When SSc₄Se₄Te [C2/m, No. 12] is calculated with PBEsol, the volume is 24.0 A^3/atom.
We ran HSE06 on A15 Nb₃Rh (+0.5% axial strain in the [110] direction) and found that its computed Eg is 0.00 eV. In the lab, unstrained Nb3Rh (A15, Pm-3n) shows a band gap of 0 eV (a metal, no gap).
We ran r2SCAN+rVV10 on La₂O₆SrTi [R3̄, No. 148] and found that its volume is 14.5 A^3/atom.
When Rh₄TiZn₃ [P4/mmm, No. 123] is calculated with PBEsol (remark: without LO-TO splitting), the maximum zone-center phonon frequency (no LO-TO splitting) is 275 cm^-1.
When B33 NiTi [Cmcm] (-0.5% biaxial strain in the (001) plane) is calculated with PBEsol, the lowest zone-center optical phonon frequency (negative if imaginary) is 156.3 cm^-1.
We ran r2SCAN+D3(BJ) on HfMoS₄ [Pm, No. 6] and found that its computed Eg is 0.00 eV.
We ran HSE06 on Sn2S [P63/mmc] and found that its volume is 24.2 A^3/atom.
We ran PBEsol on Ni₂Si₂TaTi [Amm2, No. 38] and found that its electronic DOS in a window of about ±0.2 eV centered on the Fermi energy is 0.618 states/eV per atom, its GH is 55.26 GPa, its VRH Young's modulus is 150.2 GPa, its ν_VRH is 0.359, its longitudinal sound velocity vl (polycrystalline) is 5.491 km s⁻¹ and its polycrystalline shear wave velocity is 2.575 km s⁻¹.